crystal  space group  system  theory  remark  result
amorphous Al2O3 with 7.2 OH per nm²  -  N atom (in C11H24N3Zr; bonded to H, 2 C and Zr; donating an H bond to O) of reacted ZrCp(NMe2)3 (turned into C11H24N3Zr (with H from the slab, on O)), coverage 0.45 per nm²  r2SCAN on r2SCAN+rVV10 geometries  one small patch, and a learned potential made the glass; the surface is metastable, as it has a lower form; other products may be lower  ground-state Bader charge of N -1.23 e; final-state partial charge on N from Bader analysis, including the charge of the core hole -1.22 e; adsorbate's uptake of Bader electrons in response to core ionisation (overstates the charge transfer) 0.10
Ta$_{2}$C  No. 164  N in an interstitial position, ground-state configuration, N adjacent to 6 Ta and 2 C  r2SCAN meta-GGA  -  net Bader charge of nitrogen -1.75 e; V$_{Bader}$(N) 9.2 Å^3
bare (0001)-oriented β-Si$_{3}$N$_{4}$ surface  -  N atom (bonded to C and W) of intact adsorbed W(NtBu)2(NMe2)2, adsorbate coverage of 0.67 per nm²  r2SCAN on r2SCAN+rVV10 geometries  the surface is metastable, as it has a lower form; partly dissociated, with a bond stretched by over 18%  ground-state Bader charge of N -1.05 e
hexagonal La$_{2}$O$_{3}$ with a bare (0001) surface  -  N atom (bonded to 2 C and Hf) of intact adsorbed Hf(NMe2)4, adsorbate coverage of 0.83 per nm²  r2SCAN on r2SCAN+rVV10 geometries  a little less sure, as it converged slowly  final-state partial charge on N from Bader analysis, including the charge of the core hole -1.21 e; adsorbate's uptake of Bader electrons in response to core ionisation (overstates the charge transfer) 0.18
wurtzite GaN  P63mc  B on Ga's site next to Cd on Ga's site, charge -1  r2SCAN meta-GGA  -  net Bader charge of one nitrogen atom located 1.1 Å from the centre of the defect -1.75 e; 2-atom average of the N net atomic charge (Bader) at 2.3 Å from the defect center -1.71 e; 2-atom average of the Ga net atomic charge (Bader) at 2.7 Å from the defect center 1.60 e; 2-atom average of the N net atomic charge (Bader) at 2.7 Å from the defect center -1.59 e; net Bader charge of one nitrogen atom located 3.1 Å from the centre of the defect -1.72 e; net Bader charge of one gallium atom located 3.5 Å from the centre of the defect 1.60 e
Ge  No. 227  N substituting for Ge at the (111) coherent twin boundary, 0 charge state, its own carrier present, heavy-doping regime  r2SCAN (VASP)  -  Bader charge of N at the site nearest the fault plane -1.2 e; d$_{min}$(N–Ge) at the site closest to the fault plane 2.131 Å; N off-site displacement (site nearest the fault plane) 0.01 Å; Q$_{Bader}$(N), far from the fault -1.2 e; shortest nearest-neighbour distance d(N–Ge) at a site remote from the fault 2.128 Å; off-site shift Δr(N) at a site remote from the fault 0.01 Å
distorted, bare (100) slab of cubic TaN  -  N atom (bonded to 2 C and Zr, and to Ta of the surface; N-C 1.47 to 1.48 Å, N-Zr 2.18 Å, N-surface Ta 2.34 Å) of intact adsorbed Zr(NEtMe)4, adsorbate coverage of 0.65 per nm²  r2SCAN on r2SCAN+rVV10 geometries  the thin slab distorts; the surface is metastable, as it has a lower form; the hole is probably overscreened in this small cell  final-state partial charge on N from Bader analysis, including the charge of the core hole -1.21 e; adsorbate's uptake of Bader electrons in response to core ionisation (overstates the charge transfer) 0.63
clean Rh(111)  -  N atom (bonded to H and 2 C, and to Rh of the surface) of intact adsorbed HNEtMe, adsorbate coverage of 1.01 per nm²  r2SCAN on r2SCAN+rVV10 geometries  -  ground-state Bader charge of N -1.09 e; final-state partial charge on N from Bader analysis, including the charge of the core hole -1.18 e; adsorbate's uptake of Bader electrons in response to core ionisation (overstates the charge transfer) 0.48
hydroxylated anatase TiO2(001), with 4.7 terminal OH per nm²  -  N atom (bonded to 2 C and Hf, and to Ti of the surface) of intact adsorbed HfCp(NMe2)3, coverage 0.78 per nm²  r2SCAN on r2SCAN+rVV10 geometries  the real surface's full reconstruction is left out; at best metastable, as a reacted form is lower  ground-state Bader charge of N -1.22 e; final-state partial charge on N from Bader analysis, including the charge of the core hole -1.19 e; adsorbate's uptake of Bader electrons in response to core ionisation (overstates the charge transfer) 0.21
F-terminated Si(100)-(2×1) (one F per dimer atom)  -  N atom (bonded to 2 C and Sn; one of 3 alike) of intact adsorbed Sn(NMe2)4, adsorbate coverage of 0.85 per nm²  r2SCAN on r2SCAN+rVV10 geometries  at best metastable, as a reacted form is lower  ground-state Bader charge of N -1.29 e; final-state partial charge on N from Bader analysis, including the charge of the core hole -1.18 e; adsorbate's uptake of Bader electrons in response to core ionisation (overstates the charge transfer) 0.12; spread of initial-state N 1s binding-energy shifts over like sites (maximum minus minimum) 0.12 eV
wurtzite AlN  P63mc  Ca on Al's site next to a vacancy of N, charge -2  r2SCAN meta-GGA  the vacancy's electrons may be shared out unevenly  net Bader charge of one nitrogen atom located 3.7 Å from the centre of the defect -2.43 e; net Bader charge of one nitrogen atom located 3.8 Å from the centre of the defect -2.41 e
cubic GaAs  -  Mg–N defect pair (Mg$_{\mathrm{Ga}}$–N$_{\mathrm{As}}$), charge -1, atom: N with 3 Ga at 2.02 Å and 1 Mg at 2.12 Å, part of the defect  r2SCAN meta-GGA  -  ground-state Bader charge of N -1.52 e
O-covered Mo(110) (0.50 ML, threefold sites, 2×1)  -  N atom (in C4H10N; bonded to 2 C, and to 2 Mo of the surface) of reacted Hf(NEt2)4 (split into C12H30HfN3 (on O) and C4H10N (on Mo)), adsorbate coverage of 0.55 per nm²  r2SCAN on r2SCAN+rVV10 geometries  other products may be lower  ground-state Bader charge of N -1.18 e; final-state partial charge on N from Bader analysis, including the charge of the core hole -1.17 e; adsorbate's uptake of Bader electrons in response to core ionisation (overstates the charge transfer) 0.62
α-cristobalite SiO$_{2}$(101) with 4.9 Q³ silanols/nm²  -  N atom (in a molecule with no bond to the surface; bonded to H and 2 C; accepting an H bond from O, donating an H bond to O) of intact adsorbed HNEtMe, adsorbate coverage of 0.61 per nm²  r2SCAN on r2SCAN+rVV10 geometries  at best metastable, as a reacted form is lower  ground-state Bader charge of N -1.16 e; final-state partial charge on N from Bader analysis, including the charge of the core hole -1.16 e; adsorbate's uptake of Bader electrons in response to core ionisation (overstates the charge transfer) 0.15
F-terminated amorphous HfO$_{2}$ (6.7 F nm⁻²)  -  N atom (bonded to 3 H, and to Hf of the surface; donating an H bond to F) of intact adsorbed NH3, adsorbate coverage of 0.84 per nm²  r2SCAN on r2SCAN+rVV10 geometries  one small patch, and a learned potential made the glass; the surface is metastable, as it has a lower form; a bond of the surface opens  ground-state Bader charge of N -1.28 e; final-state partial charge on N from Bader analysis, including the charge of the core hole -1.28 e; adsorbate's uptake of Bader electrons in response to core ionisation (overstates the charge transfer) 0.15
clean Al(111)  -  N atom (in C6H18N3Sn; bonded to 2 C and Sn) of reacted Sn(NMe2)4 (split into C6H18N3Sn (on Al) and C2H6N (on Al)), adsorbate coverage of 0.91 per nm²  r2SCAN on r2SCAN+rVV10 geometries  other products may be lower; the hole is probably overscreened in this small cell; a charge-transfer final state, so the main line may lie higher  final-state partial charge on N from Bader analysis, including the charge of the core hole -1.18 e; adsorbate's uptake of Bader electrons in response to core ionisation (overstates the charge transfer) 0.72